tetragonal O3PbTi (space group No. 99) was studied in GW (G0W0@HSE06), where its median ħω of optical transitions equals 8.058 eV.
Ta6TiW5 (space group No. 71) was studied in PET-OMat-S (machine-learned potential), where its average volume per atom equals 17 Å^3/atom.
Within HSE06, a (101)-oriented slab of Mg5Y (about 13 Å thick ({301} on the underlying tetragonal axes), with Cd for the outermost Mg) is found to have a D(E) averaged from about 0.2 eV below to about 0.2 eV above EF of 0.526 states/eV per atom.
Within PBEsol+DMFT, AlFe3GaRe3 (space group No. 69) is found to have a calculated band gap of 0.0 eV.